Formula, Space group, Functional, Result
indium ruthenium oxide InRuO4, "P2/c, monoclinic", r2SCAN meta-GGA, second-order elastic constant C44 83.3 GPa; second-order elastic constant C55 93.1 GPa; second-order elastic constant C66 87.7 GPa; second-order elastic constant C15 7.4 GPa; second-order elastic constant C25 -13.0 GPa; second-order elastic constant C35 4.9 GPa
Cu7Ag, P4/mmm, r2SCAN meta-GGA, NN Cu–Cu separation 2.52 Å; shortest Cu–Ag distance 2.59 Å
intermetallic LaZn4, "I4/mmm, tetragonal", r2SCAN meta-GGA, Fermi-level density of states 0.67 per eV per atom
cesium silver bismuth fluoride CsAgBiF6, "P1, triclinic", r2SCAN meta-GGA, computed band-gap energy 1.3 eV
intermetallic Ba2IrAu3Sn4, "P-4m2, tetragonal", r2SCAN meta-GGA, unscreened Drude plasma energy 4.45 eV; smallest principal value of unscreened ħω_p 2.70 eV; lowest plasmon excitation energy 11.42 eV; plasmonic figure of merit −ε′/ε″ at 633 nm 0.64; solar energy absorption of an opaque layer 40 %; visible light transmission (VLT) through a 10 nm film 39 %
barium tantalum oxide Ba2Ta15O32, "R-3, rhombohedral", r2SCAN meta-GGA, Fermi-level density of states 0.20 per eV per atom
CaLaZnSi3, Fmmm, r2SCAN meta-GGA, second-order elastic constant C11 182 GPa; second-order elastic constant C12 36.4 GPa; second-order elastic constant C13 51.1 GPa; second-order elastic constant C22 111 GPa; second-order elastic constant C23 39.6 GPa; second-order elastic constant C33 171 GPa
cesium potassium lutetium fluoride Cs2KLuF6, "Fm-3m, cubic", r2SCAN shifted to the HSE06 gap, long-wavelength refractive index 1.46; ε_∞ 2.13; refractive index n (λ = 589 nm) 1.47; reciprocal dispersive power 100; energy at which direct absorption first reaches 1 per micrometre 8.78 eV; computed absorption threshold measured from the band-gap energy 0.28 eV